Simulation summary

* Nb₆MoPd (No. 139), -0.5% biaxial strain in the (110) plane: DFT (r2SCAN) relative change in the (110) interplanar spacing 0.554 %
* Ti₃MoGe₂ (No. 164): DFT (PBEsol) volume per atom 15.0 Å3/atom
* CoNb₂Si₂ (No. 12): PET-OMat-S (machine-learned potential) minimum optical phonon frequency ω_min at the Γ point (imaginary modes negative) 133.7 cm-1
* HfZrCo₂Zn₂ (No. 38), +4.5% shear strain between [010] and [100]: rMS-RPBEl D(E) averaged from about 0.2 eV below to about 0.2 eV above EF 0.558 states/eV per atom
* FeCoNi₃ (No. 160), at 16 GPa: PBEsol+DMFT long-time d-shell moment in the paramagnet (maximum over sites) 1.568 Bohr magnetons, largest instantaneous d-shell magnetic moment 2.268 Bohr magnetons, quasiparticle mass renormalisation 2.387
* CuZn₂P₂O₈ (No. 2), -1.2% biaxial strain in the (100) plane: DFT (PBEsol) net magnetization 0.08 Bohr magnetons per atom
* RhCo₄ (No. 87): DFT (PBEsol) E_form 0.06 eV atom⁻¹
* PbHg₄S₃Se₂ (No. 44): PET-MAD-S 1.6 (machine-learned potential) E_form -0.26 eV atom⁻¹